First-principles data

According to r2SCAN, CaY2O4 in Fd-3m has a calculated band gap Eg of 4.81 eV.
At the HSE06 level, RbCl·H2O in Pmm2 shows a calculated band gap Eg of 6.10 eV.
According to r2SCAN, ScPtAu8 in P4/m has a calculated band gap Eg of 0.00 eV.
At the HSE06 level, Rb7TlCrMo7Sb8O48 in Cm shows a calculated band gap Eg of 2.55 eV.
According to r2SCAN, Pd2Pt3Al2 in Ibam has a calculated band gap Eg of 0.00 eV.
At the HSE06 level, Nb3VO10 in C2/c shows a calculated band gap Eg of 3.59 eV.
At the HSE06 level, CsTlTi2O5 in Cm shows a calculated band gap Eg of 4.25 eV.
According to r2SCAN+rVV10, LaBiGeO6 in P312 has a calculated band gap Eg of 2.61 eV.
At the r2SCAN+rVV10 level, TaSiAs in P4/nmm shows a calculated band gap Eg of 0.00 eV.
At the HSE06 level, CuHgAlTe3 in C222 shows a calculated band gap Eg of 1.22 eV.
According to r2SCAN+rVV10, Na3TaSe4 in P-421c has a calculated band gap Eg of 1.94 eV.
At the HSE06 level, InS in I4/mmm shows a calculated band gap Eg of 0.62 eV. Experiment gives InS (orthorhombic, Pnnm) a band gap of 2.07 eV (4.2 K).